Simulation summary

With HSE06 hybrid DFT, we obtain for interstitial C near the interface of SiO₂ on the polar faces of 4H-SiC (0.7 Å into the 4H-SiC from interface 2, the C face, (000-1), of 4H-SiC against SiO2, bonded to 1 C + 3 Si at charge +2, bonded to 1 C + 1 H + 2 Si at charge -2) (remark: one site in one model; this method missed its lab check) an isotropic C1̄3 hyperfine coupling of the atom with the largest spin density, charge state +1 of 99.6 MHz.